Calculations on alpha-gadolinium molybdate with r2SCAN yield a lowest optical vibration at Γ of 49 cm⁻¹.
Calculations on CaLaCrMoO6 in Pc with r2SCAN+U yield a lowest optical vibration at Γ of 100 cm⁻¹.